* A15 Mo₃Sn, In_{Sn} defect, 1/8 substitution: r2SCAN ΔE_sub 0.2 eV
* cubic ZrPdNiSn [F-43m], Nb_{Zr} defect, 1/8 substitution: PET-MAD-S 1.6 (machine-learned potential) ΔE_sub 1.5 eV
* tetragonal ordered PtNiGe₀.₅Si₀.₅ [P4mm], Co_{Ni} defect, 1/8 substitution: PBEsol ΔE_sub 0.2 eV
* triclinic LiFeO₃ [P1], Mn_{Fe} defect (site 2 of 2), 1/6 substitution: r2SCAN+rVV10 (remark: not the ground state; doubtful: it includes the strain energy of another functional's geometry) ΔE_sub -1.2 eV
* tetragonal Mg₁₂RhIn₃ [P4/mmm], Ga_{In} defect (site 2 of 2), 1/6 substitution: HSE06 ΔE_sub 0.1 eV
* Sr3CuPtO6 [C2/c], Cr substituting for Pt, 1 in 4: HSE06 (remark: not the ground state) ΔE_sub -3.7 eV
* tetragonal cadmium diarsenide [I4₁22], Cr_{Cd} defect, 1/16 substitution: HSE06 ΔE_sub 0.5 eV
* W2B [I4/mcm], Ni substituting for W, 1 in 16: AM05 (remark: doubtful: it includes the strain energy of another functional's geometry) ΔE_sub 0.6 eV